Simulation summary

LiSr3Ru2O9 (P-3, trigonal), neutral H_i, vs. pure elements, 45 atoms/cell / r2SCAN+SOC (remark: doubtful: it includes the strain energy of another functional's geometry) / formation energy E_f: -0.75 eV
B2AsP (P-4m2, tetragonal) / HSE06+D3(BJ) / theoretical maximum bandgap in the neighbourhood of the Fermi energy: 1.805 eV / theoretical electronic gap between occupied and empty levels: 1.805 eV